First-principles data

ωB97M-V//ωB97X-D3(BJ) run on gas-phase dissociation Ru(C6H6)(chd) → Ru(C6H6) + chd, chd: 1,3-cyclohexadiene (remark: not checked against measurements) finished: bond dissociation energy at 0 K = 3.38 eV
B2GP-PLYP-D3(BJ)//ωB97X-D3(BJ) run on gas-phase HfCl₄(NH₃) fragmenting into HfCl₃(NH₃) and atomic chlorine (remark: not checked against measurements) finished: bond dissociation energy at 0 K = 5.23 eV
ωB97M-V//ωB97X-D3(BJ) run on the gas-phase dissociation AlEtCl → AlEt + Cl (remark: not checked against measurements) finished: bond dissociation energy at 0 K = 3.57 eV
B2GP-PLYP-D3(BJ)//ωB97X-D3(BJ) run on gas-phase dissociation Ta(O)Me → TaMe + O (remark: not checked against measurements) finished: bond dissociation energy at 0 K = 8.13 eV
r2SCAN-D4//ωB97X-D3(BJ) run on gas-phase dissociation tfac → CH3C(O)CHCCF3 + O, parent molecule: the neutral radical of the trifluoroacetylacetonato ligand (remark: not checked against measurements) finished: bond dissociation energy at 0 K = 5.49 eV
PBE0-D3(BJ)//ωB97X-D3(BJ) run on gas-phase AsOBr fragmenting into AsBr and atomic oxygen (remark: not checked against measurements) finished: bond dissociation energy at 0 K = 4.93 eV
PBE0-D3(BJ)//ωB97X-D3(BJ) run on gas-phase MoSF₄ fragmenting into MoSF₃ and atomic fluorine (remark: not checked against measurements) finished: bond dissociation energy at 0 K = 4.30 eV
PBE0-D3(BJ)//ωB97X-D3(BJ) run on dissociation of gaseous HfCl₃(OAc) into HfCl₃ and OAc (remark: not checked against measurements) finished: bond dissociation energy at 0 K = 5.46 eV